First-principles data

According to r2SCAN, the V_O^{×} defect in Ga7AlO12 [P-1] (O-rich chemical potentials, position 2i, (x, y, z) = (0.12, 0.88, 0.62)) has a ΔEf without atomic relaxation of 5.09 eV and a Δμ_tot of 0.0 μB.
According to r2SCAN, a neutral Al vacancy in ZnAl2GeN4 [I-42m] (Al-rich) has a ΔEf without atomic relaxation of 10.20 eV and a Δμ_tot of 3 μB.
At the r2SCAN level, the V_Ba^{×} defect in CeMg2Si2-type BaPd2As2 (at the Ba-rich extreme) shows a ΔEf without atomic relaxation of 4.44 eV and a Δμ_tot of 0.0 μB.
According to r2SCAN, the V_Ta^{×} defect in Ta2Si [I4/mcm] (at the Ta-rich extreme) has a ΔEf without atomic relaxation of 3.66 eV and a Δμ_tot of 0.0 μB.
At the r2SCAN level, the V_Y^{×} defect in Y2MgGe2 [P4/mbm] (at the Y-rich extreme) shows a ΔEf without atomic relaxation of 3.85 eV.
At the r2SCAN level, the V_Cu^{×} defect in BaYCuS3 [Cmcm] (at the Cu-rich extreme) shows a ΔEf without atomic relaxation of 1.35 eV.
At the r2SCAN level, the V_As^{×} defect in luzonite Ga3AlAs4 (at the As-rich extreme) shows a ΔEf without atomic relaxation of 4.35 eV and a Δμ_tot of 1 μB.
At the r2SCAN level, a neutral Ca vacancy in CaCuO2 [Cmmm] (Ca-rich) (remark: Another defect let the crystal relax to a form that is 9 meV per atom lower, so the crystal is unstable at 0 K, and these numbers are for the undistorted form) shows a ΔEf without atomic relaxation of 7.82 eV and a Δμ_tot of 0.0 μB.
According to r2SCAN, the V_Ag^{×} defect in AgZnAsS3 [Cc] (at the Ag-rich extreme) has a ΔEf without atomic relaxation of 1.31 eV.
According to r2SCAN, the V_Mg^{×} defect in inverse spinel Mg2SnO4 [Imma] (Mg-rich growth conditions, 4c site at fractional coordinates (0.25, 0.25, 0.25)) has a ΔEf without atomic relaxation of 10.27 eV and a Δμ_tot of 2 μB.
At the r2SCAN level, the V_O^{×} defect in In6WO12 [R-3] (Wyckoff position 18f (0.02, 0.22, 0.39), in the O-rich limit) shows a ΔEf without atomic relaxation of 4.47 eV and a Δμ_tot of 0.0 μB.
According to r2SCAN, the V_Zn^{×} defect in Cu2ZnSiSe4 [Pmn2_1] (at the Zn-rich extreme) has a ΔEf without atomic relaxation of 1.76 eV and a Δμ_tot of 0.0 μB.
At the r2SCAN level, the V_N^{×} defect in Hf2(CN2)N2 [P-3m1] (N-rich growth conditions, 2c site at fractional coordinates (0, 0, 0.15)) shows a ΔEf without atomic relaxation of 4.21 eV.
At the r2SCAN level, the V_Mo^{×} defect in W3Mo [P4/mmm] (at the Mo-rich extreme) shows a ΔEf without atomic relaxation of 3.62 eV and a Δμ_tot of 0.0 μB.
According to r2SCAN+rVV10, the V_Au^{×} defect in Cs2AuBr [P4/mmm] (at the Au-rich extreme) has a ΔEf without atomic relaxation of 0.77 eV and a Δμ_tot of 1 μB.
According to r2SCAN+rVV10, the V_Ag^{×} defect in Rb2AgTaS4 [Fddd] (at the Ag-rich extreme) has a ΔEf without atomic relaxation of 1.73 eV.